First-principles data

| Formula | Space group | System | Method | Mean nearest-neighbour (NN) spacing [Å] | Film thickness t from the outermost nuclear positions [Å] | Shortest interatomic contact [Å] |
|---|---|---|---|---|---|---|
| Ni2 P2 Tb1 | I4/mmm, tetragonal | (100) facet, 5.7-Å-thick slab | PBEsol | 2.331 | 3.997 | 2.181 |
| Ga2 Ni4 Sr1 | I4/mcm, tetragonal | (101) facet, 7.9-Å-thick slab | r2SCAN | 2.434 | 7.069 | 2.274 |
| Co1 Nb1 P1 | P-62m, hexagonal | (10-10) facet, 20.8-Å-thick slab | r2SCAN | 2.333 | 19.69 | 2.246 |
| double perovskite NaBa2O6I | - | (110) facet, 5.9-Å-thick slab | HSE06 | 2.068 | 5.077 | 1.828 |